## ZrHfO₄ (Pc, #7), Sr_Hf-Y_Hf pair, polar orthorhombic phase, Hf and Zr in alternate (001) planes, charge -1, atom: Sr with 8 O at 2.33 to 3.00 Å, part of the defect
r2SCAN ΔSCF results
remark: such values missed their lab check, which had only other elements
Sr 3d core-level shift with respect to Sr_Hf in the -2 charge state: 1.10 eV
initial-state contribution to the Sr 3d core-level shift relative to substitutional Sr on the Hf site in charge state -2: 1.09 eV
core-hole screening contribution to the Sr 3d binding-energy shift with respect to substitutional Sr_Hf with charge -2: 0.01 eV